Q: What does PBEsol give for the (010) surface of K3F2Br in Immm (13.1 Å film)?
A: The conduction band minimum below the vacuum level is 1.18 eV.

Q: What does TM give for Si4AsN3O2 in P1, triclinic (remark: doubtful: it includes the strain energy of another functional's geometry)?
A: The excess enthalpy over a mechanical mixture of Cmc21 Si2N2O and Cmc21 Si2As2O is 167.9 meV atom⁻¹.

Task: estimate the rSCAN result for Ge7C in P-43m, cubic.
Answer: density of states within about 0.4 eV of the Fermi energy 0.076 states/eV per atom

Task: estimate the HISS result for a (11-20) film of Ru2Co2NiAl5 (about 8 Å thick (on the ordered crystal's own axes), with Si for the outermost Al) (remark: doubtful).
Answer: highest spin moment of any atom 1.670 μB

Task: estimate the HSE06 result for the (110) FrTlCl3 surface in Fm-3m, cubic (film 15.6 angstroms in thickness).
Answer: ionisation energy 6.71 eV

Q: What does HSE06 give for O replacing N (ON) in MgZr3N in Pmmm, orthorhombic (1/6 substitution)?
A: The density of states within about 0.4 eV of the Fermi energy is 0.403 states/eV per atom.

Q: What does HSE06 give for the (110) Z-phase NbCrN surface (film 6.4 angstroms in thickness) (remark: doubtful: the k-mesh, or the interpolation on it, may be too coarse)?
A: The work function φ is 3.68 eV.

Q: What does HSE06 give for the (100) Ir5Pt surface in Cmmm, orthorhombic (film 5.8 angstroms in thickness)?
A: The work function φ is 5.55 eV.

Task: estimate the HSEsol result for a 2D form of HgHI in P1, triclinic (number of layers: 1).
Answer: conduction band minimum below the vacuum level 4.24 eV

Task: estimate the HSE06 result for Sn replacing Ti (SnTi) (site 1 of 3) in MgTi5N6 in C2/m, monoclinic (1/15 substitution).
Answer: substitution energy 6.51 eV

Task: estimate the r2SCAN+rVV10 result for a neutral Pt-site vacancy (VPt) (next to 4 Mn and 8 Pt) in MnCoPt6 in P4/mmm, tetragonal (supercell size: 32 atoms, reference: pure elements) (remark: not the ground state; doubtful: it includes the strain energy of another functional's geometry).
Answer: formation energy E_f 1.94 eV

Task: estimate the HSE06 result for Ga substituting for Sn in Cu2CdSnS2Se2 in C2 (1 in 4) (remark: doubtful: the k-mesh, or the interpolation on it, may be too coarse).
Answer: computed widest DOS gap near the Fermi level EF 1.006 eV

Q: What does HSE06 give for the (10-11) surface of Mn3Ga4 in R-3m (3.5 Å film)?
A: The computed band gap is 0.00 eV.

Q: What does TASK give for a 2D form of PbZnTe2 in P3m1, trigonal (number of layers: 1)?
A: The computed band gap is 2.17 eV.

Task: estimate the r2SCAN result for the (11-20) Co3Ag3Cu surface in R3m, rhombohedral (film 4.0 angstroms in thickness).
Answer: density of states within about 0.2 eV of the Fermi energy 0.411 states/eV per atom and highest spin moment of any atom 2.095 μB

Task: estimate the r2SCAN result for PtPd9Bi2 in P4/mmm, tetragonal.
Answer: lattice constant a 4.038 Å and unit-cell edge length c 12.10 Å

Q: What does r2SCAN give for the (11-20) MgSc2Se surface in R-3m, rhombohedral (film 3.6 angstroms in thickness)?
A: The surface energy γ is 1.03 J/m².

Task: estimate the PBEsol result for NiRhF6 in P312 (remark: doubtful: the smearing may have much effect on the result).
Answer: magnetization M 0.36 μ_B/atom

Q: What does optB88-vdW give for the (100) Hf2Zr2Nb3N7 surface in C2/m, monoclinic (film 9.9 angstroms in thickness) (remark: doubtful: it includes the strain energy of another functional's geometry)?
A: The surface energy γ is 2.28 J/m².

Task: estimate the PET-OMat-S (machine-learned potential) result for Y substituting for Ti in Ti3Ni4 in R-3 (1 in 12).
Answer: substitution energy 0.56 eV

Q: What does HSE06 give for CaZnTa2N2O4 in I-42m, tetragonal?
A: The computed band gap is 2.17 eV.

Task: estimate the r2SCAN+SOC result for a neutral Al antisite on the Zr site (AlZr) in Zr3Ir2RhAl3 in P31m, trigonal (27-atom host supercell).
Answer: density of states within about 0.4 eV of the Fermi energy 0.525 states/eV per atom

Task: estimate the PBEsol result for the (001) Ag4TeO5 surface in I4/m, tetragonal (film 7.8 angstroms in thickness).
Answer: ionisation energy 5.49 eV

Task: estimate the MACE-MPA-0 (machine-learned potential) result for U2SiGeO8 in I-4.
Answer: shear modulus (VRH average) 64.02 GPa, Hill-averaged Young's modulus 172.4 GPa, Γ-point frequency of the computational cell's topmost phonon branch 770.4 cm-1, excess enthalpy over a mechanical mixture of I41/a UGeO4 and I41/a USiO4 4.401 meV atom⁻¹, VRH Poisson's ratio 0.347 and polycrystalline longitudinal sound velocity 5.771 km s⁻¹